Computed values

Ga1 Mo1 Sb1 in I4mm was studied in PBEsol+DMFT, where its max. long-lived d moment (PM state) equals 0.000 μB, its maximum equal-time d-shell moment equals 1.732 μB and its mass enhancement m*/m equals 1.087. Al2 Co1 Cu1 in Fm3̄m was studied in PBEsol+DMFT, where its max. long-lived d moment (PM state) equals 0.223 μB, its maximum equal-time d-shell moment equals 1.312 μB and its mass enhancement m*/m equals 1.346. C1 Nb2 in P3̄m1 (ε_biax = +0.8% in the (101̄0) plane) was studied in PBEsol+DMFT, where its max. long-lived d moment (PM state) equals 0.051 μB, its maximum equal-time d-shell moment equals 1.683 μB and its mass enhancement m*/m equals 1.081. Within PBEsol+DMFT, Hf2MoAg in P4/mmm is found to have a max. long-lived d moment (PM state) of 0.053 μB, a maximum equal-time d-shell moment of 1.689 μB and a mass enhancement m*/m of 1.035. Ge2 Hf2 Ni1 Pt1 in P4̄m2 was studied in PBEsol+DMFT, where its max. long-lived d moment (PM state) equals 0.000 μB and its maximum equal-time d-shell moment equals 1.020 μB. CoGa2Se4 in I-42m was studied in PBEsol+DMFT, where its max. long-lived d moment (PM state) equals 2.752 μB and its maximum equal-time d-shell moment equals 2.811 μB. CoPdCu2In in P3m1 was studied in PBEsol+DMFT (remark: not the ground state), where its max. long-lived d moment (PM state) equals 1.563 μB and its maximum equal-time d-shell moment equals 1.814 μB. Mn2AlSi in Immm was studied in PBEsol+DMFT, where its max. long-lived d moment (PM state) equals 1.825 μB and its maximum equal-time d-shell moment equals 2.488 μB. Mo1 Nb1 Se1 Te3 in P3m1 (ε_biax = -1.5% in the (0001) plane) was studied in PBEsol+DMFT, where its max. long-lived d moment (PM state) equals 0.282 μB, its maximum equal-time d-shell moment equals 1.780 μB and its mass enhancement m*/m equals 1.166. Within PBEsol+DMFT, Hf2 O8 Si1 Ti1 in I4̄m2 (9 GPa) is found to have a max. long-lived d moment (PM state) of 0.000 μB and a maximum equal-time d-shell moment of 1.221 μB. kotulskite (PdTe) in P63/mmc (-1.2% uniaxial strain along [1-100]) was studied in PBEsol+DMFT, where its max. long-lived d moment (PM state) equals 0.024 μB, its maximum equal-time d-shell moment equals 0.747 μB and its mass enhancement m*/m equals 1.031. D019 Mn₃Ge was studied in PBEsol+DMFT, where its max. long-lived d moment (PM state) equals 3.087 μB and its maximum equal-time d-shell moment equals 3.370 μB. Within PBEsol+DMFT, Co1 N1 Ni2 Ti1 in P4/mmm (lattice fixed to that of CoPtNi₂N) is found to have a max. long-lived d moment (PM state) of 0.441 μB, a maximum equal-time d-shell moment of 1.635 μB and a mass enhancement m*/m of 1.550. Within PBEsol+DMFT, T′-La₂CuO₄ in I4/mmm (-2.25% (100) biaxial strain, out-of-plane dimension fixed) is found to have a max. long-lived d moment (PM state) of 0.173 μB, a maximum equal-time d-shell moment of 0.748 μB and a mass enhancement m*/m of 1.580. C49 TiSi₂ in Cmcm was studied in PBEsol+DMFT, where its max. long-lived d moment (PM state) equals 0.051 μB, its maximum equal-time d-shell moment equals 1.634 μB and its mass enhancement m*/m equals 1.100. Mo3Mn3Ir3Si2Ge in Imm2 was studied in PBEsol+DMFT, where its max. long-lived d moment (PM state) equals 2.749 μB and its maximum equal-time d-shell moment equals 3.077 μB.